Simulation summary

formula, space group, system, functional, remark, result
titanium diboride, #191, W_i diffusion, r2SCAN, -, net Bader charge of the W atom in the transition state 0.17 e; magnetic moment of W at the transition state 0.0 Bohr magnetons; relaxation volume ΔV_rel at the transition state 26.7 Å^3; minimum W-B distance at the transition state 2.05 angstrom; minimum W-Ti distance at the transition state 2.18 angstrom
titanium disilicide, #70, "tungsten on the titanium sublattice at the (001) stacking fault, displacement vector 1/4[110], lattice parameters b < a < c", r2SCAN, -, "Bader charge of W at the site nearest the fault plane 0.14 e; dNN(W), site closest to fault plane 2.558 angstrom; Bader charge on W in the bulk-like region far from the fault 0.14 e; shortest interatomic distance to W at a site far from the fault 2.557 angstrom; ΔV_rel at a site remote from the fault plane -3.1 Å^3"
dimolybdenum nitride, #141, W_i diffusion, r2SCAN, -, net Bader charge of the W atom in the transition state 0.43 e; magnetic moment of W at the transition state 0.0 Bohr magnetons; relaxation volume ΔV_rel at the transition state 23.4 Å^3; minimum W-N distance at the transition state 2.04 angstrom; minimum W-Mo distance at the transition state 2.30 angstrom
monoclinic-phase HfO2(010) capacitor with W(110) electrodes and 5.6 excess O atoms per nm², -, W atom (bonded to 2 O at 2.13 to 2.17 Å and 8 W at 2.63 to 3.25 Å; in the electrode's outer plane) in a stack, r2SCAN, one small model of the interface, Bader atomic charge QB(W) in the electronic ground state 0.62 e
pristine W(110), -, "surface W atom (bonded to H and 10 W; level with the adsorbate-free surface's top heavy atom; one of 2 alike) beside reacted Mo(NMe2)4 (split into C8H22MoN4 (on W) and 2 × H (on W)), at a coverage of 0.88/nm²", r2SCAN on r2SCAN+rVV10 geometries, other products may be lower, Bader effective charge of tungsten in the ground state 0.13 e; Bader charge of W with the core hole (hole charge included) -0.46 e
bare monoclinic HfO2(-111), -, "W atom (in F5W; bonded to 5 F, and to 2 O of the surface) of reacted WF6 (split into F5W (on Hf and O) and F (on Hf)), coverage 0.76 per nm²", r2SCAN on r2SCAN+rVV10 geometries, "other products may be lower; less sure, as electrons probably drifted into a level that the hole pulls down", Bader charge of W with the core hole (hole charge included) 3.11 e; core-hole-induced increase in the adsorbate's Bader electron count (overestimates CT) 0.65
Re, P63/mmc, W on Re's site, r2SCAN, -, Bader charge on W 0.63 e; W magnetic moment 0.0 Bohr magnetons; V_rel 1.4 Å^3; minimum W-Re distance 2.76 angstrom
tungstenite (tungsten disulfide), #194, "C_S, 2H phase, at the experimental lattice parameters, q = 0", r2SCAN, -, 3-atom average of the W net atomic charge (Bader) at 2.0 Å from the defect center 1.46 e; atoms-in-molecules (AIM) charge of one sulfur atom 2.6 Å from the defect's center -0.64 e; 6-atom average of the S net atomic charge (Bader) at 3.2 Å from the defect center -0.69 e; 3-atom average of the W net atomic charge (Bader) at 3.8 Å from the defect center 1.38 e; 5-atom average of the S net atomic charge (Bader) at 4.0 Å from the defect center -0.70 e
NiSi, Pnma, "W migration by the vacancy mechanism, on Ni's site, paired with a vacancy of Ni, axes b < a < c", r2SCAN, -, net Bader charge of the W atom in the transition state 0.23 e; magnetic moment of W at the transition state 0.0 Bohr magnetons; relaxation volume ΔV_rel at the transition state 2.8 Å^3; minimum W-Si distance at the transition state 2.35 angstrom; minimum W-Ni distance at the transition state 2.79 angstrom
ruthenium, #225, W substituting for Ru at the (111) coherent twin boundary, r2SCAN, -, "Bader charge of W at the site nearest the fault plane 0.93 e; dNN(W), site closest to fault plane 2.659 angstrom; Bader charge on W in the bulk-like region far from the fault 0.89 e; shortest interatomic distance to W at a site far from the fault 2.688 angstrom; ΔV_rel at a site remote from the fault plane 2.4 Å^3"
interstitially incorporated W in amorphous Ti42Si8N50, -, "largest interstitial voids as initial sites, relaxed, arithmetic mean over sites", r2SCAN, a learned potential made the glass, Bader charge of W at the saddle point of the lowest-barrier hop 0.79 e; Bader volume of W at the transition state of the easiest hop 17.4 Å^3; magnetic moment on W at the transition state for the lowest-energy-barrier hop 0.1 Bohr magnetons; W nearest-neighbor distance in the transition state of the easiest hop 2.01 angstrom
pristine Ir(111), -, "W atom (bonded to 6 C) of intact adsorbed W(CO)6, at a coverage of 0.98/nm²", r2SCAN on r2SCAN+rVV10 geometries, "at best metastable, as a reacted form is lower", Bader effective charge of tungsten in the ground state 1.60 e; Bader charge of W with the core hole (hole charge included) 1.29 e; core-hole-induced increase in the adsorbate's Bader electron count (overestimates CT) 0.87
"metal-insulator-metal stack (amorphous Al2O3, W(110) electrodes, O excess of 6.2 atoms/nm²)", -, W atom (bonded to 2 O at 2.02 to 2.20 Å and 7 W at 2.61 to 3.27 Å; in the electrode's outer plane) in a stack, r2SCAN, "one small model of the interface; the stack has a lower, rebuilt form", Bader atomic charge QB(W) in the electronic ground state 0.57 e
one W atom on unsupported monolayer h-BN with one missing N atom, -, where the adatom comes to rest after approaching the upper face, r2SCAN+rVV10, -, Bader charge of W 0.26 e; μ_W (Hirshfeld) 2.35 Bohr magnetons; net magnetic moment (spin) 3 Bohr magnetons; minimum W–B distance 2.12 angstrom
Ti3SiC2, P63/mmc, "W migration by the vacancy mechanism, on Si's site, paired with a vacancy of Si", r2SCAN, -, "Q_Bader(W), lowest-energy state -0.77 e; magnetic moment of W in the lowest-energy state 0.0 Bohr magnetons; defect relaxation volume in the ground state 5.0 Å^3; nearest tungsten-titanium separation in the lowest-energy state 2.65 angstrom; nearest tungsten-silicon separation in the lowest-energy state 2.71 angstrom"
"(111)-oriented CoSi2 with a bare surface ending in the atomic planes Si, Co, Si", -, "W atom (in C5O5W; bonded to 5 C, and to 2 Si and Co of the surface) of reacted W(CO)6 (split into C5O5W (on Co and Si) and CO (on Co)), at a coverage of 0.91/nm²", r2SCAN on r2SCAN+rVV10 geometries, other products may be lower, Bader effective charge of tungsten in the ground state 1.43 e; Bader charge of W with the core hole (hole charge included) 1.10 e; core-hole-induced increase in the adsorbate's Bader electron count (overestimates CT) 0.83